First-principles data

[DFT (r2SCAN)] Al1 C1 Ta2 [P6₃/mmc, hexagonal], Ni replacing C (Ni_C) (remark: not checked against measurements): solution energy (against bulk Ni and diamond) = 4.51 eV
[RPBE on rescaled PBEsol geometries] Mo1 Si2, large monolayer-high island on the (110) surface, C11b, no reconstruction, 2D Wulff shape at T = 0 K from [11̄0], [11̄1], [33̄1] and [001] steps (remark: the same calculation in r2SCAN+rVV10 missed its lab check; not converged with the slab's thickness or the k-mesh): ratio of the island's greatest width to its least = 2.48, share of the island's perimeter (taken by the step along [1-10]) = 62 %, share of the island's perimeter (taken by the step along [1-11]) = 38 %, share of the island's perimeter (taken by the step along [3-31]) = 0.0 %, share of the island's perimeter (taken by the step along [001]) = 0.0 %
[TASK] an In vacancy near the interface of Al2O3 on cation-terminated In0.5Ga0.5As(001), 9.3 Å into the In0.5Ga0.5As from interface 2, the lower cation-terminated (001) face of In0.5Ga0.5As against Al2O3, at a site bonded to 4 As (remark: one site in one model; a metastable level in HSE06; the defect moves or rebonds away from this site; not converged with the cell's size; the same calculation in HSE06 missed its lab check): transition level above valence band of In0.5Ga0.5As (+1/0) = 0.60 eV
[RPBE//r2SCAN+rVV10] TiN(111) with Ti termination, clean, etch step CHF3(g) → CHF2 (on 3 Ti) + F (on 3 Ti) (CHF3 breaking its C-F bond), surface area of 0.93 nm² per cell (remark: not checked against measurements; its electronic state is in doubt; r2SCAN+rVV10's magnetism here may be an artefact): activation barrier (from the adsorbed state) = 0.62 eV, transition-state energy (relative to the separated reactants) = 0.80 eV, reverse barrier = 3.30 eV, overall barrier (largest rise from any state to a later one) = 0.80 eV
[RPBE//r2SCAN+rVV10] bare Cu2O(111), etch step *Cu + *OH + HBr(g) → *Cu-Br + H2O(g) (HBr turning OH into H2O; once the site has reacted with 1 HBr), 1.24 nm² cell (remark: not checked against measurements; a barrierless path may exist; a higher saddle may lie on the way; the saddle covers only a later part of the step; the surface is metastable, as it has a lower form): activation barrier (from the adsorbed state) = 0.17 eV, transition-state energy (relative to the separated reactants) = -0.09 eV, overall barrier (largest rise from any state to a later one, desorption included) = 0.17 eV
[r2SCAN on r2SCAN+rVV10 geometries] uncovered (110) face of tantalum, reacted InMe3 (split into CH3In (on Ta) and 2 × CH3 (on Ta)), surface concentration Γ = 0.81 nm⁻² (remark: other products may be lower): work function with the adsorbate = 4.13 eV
[ωB97M-V//ωB97X-D3(BJ)] fragmentation of the vapor-phase pyridine complex ScCl₃(C5H5N) on electron capture into Cl⁻ and ScCl₂(C5H5N), py: pyridine (remark: not checked against measurements): thermochemical threshold energy at 0 K = 1.61 eV
[r2SCAN+rVV10] graphene (free-standing) with a six-atom, single-ring vacancy, plus one S atom (remark: r2SCAN+rVV10 missed the one such barrier measured; the atom falls into the opening, which then holds it; leaving the opening costs more): barrier to pass through the sheet from where it lands = 0.00 eV
[r2SCAN molecular dynamics] initially bare α-Al2O3(0001), then modified (O replaced by 2 F: 0.7 per nm²), recoil ejection of AlF from the surface, kick along the outward normal to the group AlF as a whole, which has 2 Al-O and 1 Al-F bonds to the surface and whose Al lies 1.63 Å below the highest atom, 1.37 nm² cell at 0 K, one trajectory after a recoil of 15.34 eV: largest displacement in the slab (as the AlF comes clear) = 0.51 Å
[rev-vdW-DF2] SiH3CH3 adsorbed on Si-terminated MnP-type RhSi(011) (axes b < a < c) precovered with 8.8 CH3 per nm², in-plane cell area 1.58 nm² (remark: the layer rearranges into a lower form than its reference; the search may have missed a lower arrangement of the layer): C-H bond length within the adsorbate = 1.10 Å, C-Si bond length within the adsorbate = 1.88 Å, longest Si-H bond length within the adsorbate = 1.50 Å
[r2SCAN+rVV10] saturated GaAs(110) with one Ga–OH bond per topmost Ga and one As–H bond per topmost As, band of the Mo-Cl stretch of Cl bonded to Mo (mixed with the skeletal bend at Mo bonded to Cl and three O; one mode per cell) at the reacting site after the step O-H* + MoO2Cl2 → O-MoO2Cl* + HCl, in-plane cell area of 1.4 nm² (remark: the product may have lower forms): mean length of the stretching bonds = 2.261 Å, Cartesian force constant between the bond's two atoms (along the bond) = 16.2 eV/Å², share of the named motion in the band = 80 %
[ωB97M-V//ωB97X-D3(BJ)] bimolecular gas-phase abstraction step CH₃ + Ga(C₂H₅)₃ → CH₄ + Ga(C₂H₄)(C₂H₅)₂ (remark: this method missed its lab check on activation energies): activation enthalpy at 298 K (from separated reactants, doublet path) = 43.6 kJ/mol
[a collision-limit estimate on CCSD(T)//PBE0-D3(BJ)] the gas-phase reaction VMe4 → VMe3 + Me (remark: not checked against measurements; a large T1 diagnostic): log10 of an upper bound on the high-pressure rate constant in s⁻¹ (400 °C) = -0.1
[r2SCAN molecular dynamics] a-SiO₂, 2.1 –OSiMe3 + 2.1 –OH per nm², recoil ejection of Si(CH3)3 from the surface, one run with Si(CH₃)₃ recoiling as a unit at an initial 11.59 eV along the outward normal, bound to the surface by 1 Si–O bond, its Si starting 2.09 Å below the uppermost atom, 1.45 nm² supercell at 0 K (remark: a learned potential made the glass): force pulling the Si(CH3)3 back (at 10.3 fs) = 4.25 eV/Å, force pulling the Si(CH3)3 back (at 20.8 fs) = 3.96 eV/Å, force pulling the Si(CH3)3 back (at 31.3 fs) = 3.48 eV/Å, force pulling the Si(CH3)3 back (at 44.8 fs) = 2.99 eV/Å, force pulling the Si(CH3)3 back (at 61.3 fs) = 2.59 eV/Å, force pulling the Si(CH3)3 back (at 80.8 fs) = 1.64 eV/Å
[LAK on r2SCAN geometries] cubic BN (F-43m) with a 3.12% Ge fraction on the B sublattice (2.7×10²¹ cm⁻³), neutral dopants on a regular lattice, r2SCAN cell of the dopant-free crystal, SOC off (remark: not checked against measurements): number of free electrons per dopant = 1
[PBEsol on rescaled r2SCAN geometries] Hf1 N1 [Fm3̄m, cubic], self-supporting film (orientation (110), thickness 0.64 nm), number of atomic layers N = 4 (remark: this method missed its lab check on elements' work functions): work function = 3.58 eV